Calculations on the band of the skeletal bend at N bonded to two C and Hf (mixed with the Hf-N stretch of N bonded to two C and Hf; rock of CH3 bonded to N; one mode per cell) at the reacting site after the step O-H* + HfCp(NMe2)3 → O-Hf(NMe2)3* + CpH on α-cristobalite SiO2(101) with 4.9 single silanols per nm² (1.6 nm² cell) with r2SCAN+rVV10 (remark: such values missed their lab check in r2SCAN+rVV10; the product may have lower forms) yield an ω$_{harm}$ of 520 cm^-1 and a vibrational wavenumber in the harmonic approximation with hydrogen exchanged for deuterium of 449 cm^-1.
Calculations on the band of the symmetric N-H stretch of NH2 bonded to Hf (one mode per cell) at the reacting site before the step N-Hf(NH2)(NEtMe)2* + NH3 → N-Hf(NH2)2(NEtMe)* + HNEtMe (earlier: Hf(NEtMe)4 binds at N-H and loses NEtMe as HNEtMe, then NH3 replaces the grafted group's NEtMe with NH2, releasing HNEtMe) on (0001) face of beta-Si$_{3}$N$_{4}$ carrying 6.0 NH$_{2}$ sites and 6.0 NH sites per nm² (1.5 nm² per periodic cell) with DFT (PBEsol) (remark: such values missed their lab check in r2SCAN+rVV10) yield an ω$_{harm}$ of 3398 cm^-1.
With DFT (PBEsol), we obtain for the band of the symmetric stretch of H bonded to Mo and Si (mixed with the antisymmetric stretch of H bonded to Mo and Si; one mode per cell) at the reacting site after the step SiH2Cl* → SiH2* + Cl* (earlier: SiH2Cl2 dissociates at its bond to Cl) on pristine Mo(110) (1.1 nm² per periodic cell) (remark: such values missed their lab check in r2SCAN+rVV10; the product may have lower forms) an ω$_{harm}$ of 1570 cm^-1.
With r2SCAN meta-GGA, we obtain for Al on Si's site next to Ti on Hf's site in HfSiO4 [I41/amd] (charge -1, Cs symmetry, local vibrational mode: the highest of 2, in a phonon gap) (remark: its lab check passed, but had no case like this) a harmonic vibrational wavenumber of 830 cm^-1.
Calculations on the band of the antisymmetric Ru-C stretch of CH bonded to two C and Ru (mixed with the skeletal bend at CH bonded to two C and Ru; 2 modes per cell) at the reacting site after the step RuCp2 → C10H9Ru* + H* (RuCp2 dissociates at a C-H bond of a ring) on pristine Ru(0001) (1.0 nm² per periodic cell) with r2SCAN+rVV10 (remark: such values missed their lab check in r2SCAN+rVV10; the product may have lower forms) yield an intensity-weighted mean harmonic frequency of 408 cm^-1 and a vibrational wavenumber in the harmonic approximation with hydrogen exchanged for deuterium of 383 cm^-1.
Calculations on the band of the symmetric Si-O stretch of O bonded to two Si (mixed with the symmetric Si-C stretch of CH3 bonded to Si; one mode per cell) at the reacting site after the step O-H* + SiMe3(NMe2) → O-SiMe3* + HNMe2 on Si(100)-(2×1), with one OH and one H on each dimer, and every OH on the same side of the row (1.2 nm² cell) with DFT (PBEsol) (remark: the product may have lower forms) yield an ω$_{harm}$ of 537 cm^-1.
With r2SCAN+rVV10, we obtain for a loss peak (mostly the O-H stretch of OH bonded to Hf) in the infrared difference spectrum (after less before, reacting groups only, field normal to the surface, 20 cm-1 line width) of the step O-H* + MoF6 → O-MoF5* + HF on hydroxylated m-HfO$_{2}$($\bar{1}$11) surface (OH coverage: 2.3 nm⁻² terminal, 2.3 nm⁻² bridging) (1.3 nm² per periodic cell) (remark: such values missed their lab check in r2SCAN+rVV10; other bonds also changed, which the equation doesn't show; the product may have lower forms) an ω$_{harm}$ of 3808 cm^-1.